DFT results

When BaSr2Ca3 in P4/mmm is calculated with r²SCAN, the lattice parameter a is 4.773 angstrom, the cell parameter along the c axis is 13.48 angstrom, the mass density is 2.340 g/cm³, the mean nearest-neighbor separation is 4.032 angstrom and the average nearest-neighbor distance around Sr (CN = 14) is 4.295 angstrom.
We ran HSE on LaLi5F8 in #119 and found that its lattice parameter a is 6.910 angstrom, its cell parameter along the c axis is 6.526 angstrom, its mass density is 3.470 g/cm³ and its mean nearest-neighbor separation is 1.947 angstrom.